DFT results

Task: estimate the PBEsol result for SiMo4Ge7 in Pm (-0.5% biaxial strain in the (001) plane).
Answer: DOS near E_F (about ±0.4 eV) 0.139 states/eV per atom, elastic strain energy 1.050 meV per atom and average in-plane stress (tensile positive) -1.921 GPa

Task: estimate the r2SCAN result for NaMnVF6 in P42nm.
Answer: DOS near E_F (about ±0.4 eV) 0.360 states/eV per atom, degree of spin polarisation around E_F 100 % and maximum site-projected spin moment 4.602 Bohr magnetons

Q: What does r2SCAN give for Pt₂Ti₂GeSi in Pmn2₁ (under uniaxial strain of -0.5% in the [010] direction) (remark: doubtful: the average over energy may be far from the value at the Fermi level itself, and can even change the other way)?
A: The DOS near E_F (about ±0.4 eV) is 0.389 states/eV per atom.

Q: What does optB88-vdW give for WMo₂NbSe₈ in Pmm2 (ε_biax = +1.5% in the (010) plane)?
A: The DOS near E_F (about ±0.4 eV) is 0.334 states/eV per atom.

Q: What does r2SCAN+D3(BJ) give for Td-tungsten telluride (ε_biax = -1.2% in the (001) plane)?
A: The DOS near E_F (about ±0.4 eV) is 0.207 states/eV per atom, the elastic strain energy is 4.267 meV per atom and the average in-plane stress (tensile positive) is -2.253 GPa.

Task: estimate the PBEsol result for Sb₄TeSe in P3̄m1 (with the lattice vectors of Bi₄TeSe) (remark: doubtful).
Answer: DOS near E_F (about ±0.4 eV) 0.473 states/eV per atom

Task: estimate the LDA result for CoPt₂CrO₄ in P1̄.
Answer: DOS near E_F (about ±0.4 eV) 0.309 states/eV per atom and maximum site-projected spin moment 2.507 Bohr magnetons

Task: estimate the r2SCAN result for NiCo₃Si₈ in Pm3̄m (pressurized to 4 GPa).
Answer: DOS near E_F (about ±0.4 eV) 0.271 states/eV per atom

Task: estimate the r2SCAN result for Al6N5P in P3m1.
Answer: DOS near E_F (about ±0.4 eV) 0.057 states/eV per atom

Q: What does PBE+D3(BJ) give for Sb16Te3 in R-3m?
A: The DOS near E_F (about ±0.4 eV) is 0.216 states/eV per atom.

Task: estimate the PBEsol result for ZrHfN₂ in P3m1 (pressurized to 12 GPa).
Answer: DOS near E_F (about ±0.4 eV) 0.243 states/eV per atom

Q: What does PBE give for Ti₃W₃Zr₂Si₈ in Pmm2?
A: The DOS near E_F (about ±0.4 eV) is 0.564 states/eV per atom.

Task: estimate the LDA result for Sn₅Ge₁₁ in Pmm2 (+1.5% (010) biaxial strain, out-of-plane dimension fixed).
Answer: DOS near E_F (about ±0.4 eV) 0.075 states/eV per atom

Task: estimate the PBEsol result for FeZrH₂ in Cmcm.
Answer: DOS near E_F (about ±0.4 eV) 0.487 states/eV per atom and maximum site-projected spin moment 1.553 Bohr magnetons

Task: estimate the PBEsol result for PtPd2NiSi4 in Pm.
Answer: DOS near E_F (about ±0.4 eV) 0.282 states/eV per atom

Task: estimate the LDA result for Mo₃PtTe₈ in Pmm2.
Answer: DOS near E_F (about ±0.4 eV) 0.391 states/eV per atom